Simulation summary

Q: What does r²SCAN give for an added Co atom in a-HfAl2O5 (charge: +2, configurational average over supercells) (remark: a learned potential made the glass)?
A: The Bader charge of Co (at the transition state of migration) is 1.25 e, the net spin moment (at the transition state of migration) is 3 μB, the distance from Co to its nearest atom (at the transition state of migration) is 1.81 Å and the strain energy of the glass (at the transition state of migration) is 3.74 eV.

Q: What does r2SCAN on r2SCAN+rVV10 geometries give for a surface Co atom (bonded to 9 Co, and to O of the adsorbate; 0.1 Å above the adsorbate-free surface's top heavy atom; one of 3 alike) beside intact adsorbed CF3COOH on bare (0001)-oriented cobalt surface (surface coverage 1.19 nm⁻²)?
A: The Bader charge of Co (ground state) is 0.19 e, the Bader charge of Co (with the core hole, counting its charge) is 0.05 e, the local spin moment of Co (ground state) is 1.93 μB, the local spin moment of Co (with the core hole) is 0.57 μB and the range of the initial-state Co 2p3/2 shifts over the like atoms (highest less lowest) is 0.09 eV.